Simulation summary

Calculations on interstitially incorporated La in amorphous SiO2 (Fermi level at mid-gap) with DD-PBE0 on r2SCAN geometries (remark: not checked against measurements; a learned potential made the glass) yield a most stable charge state of 1 e.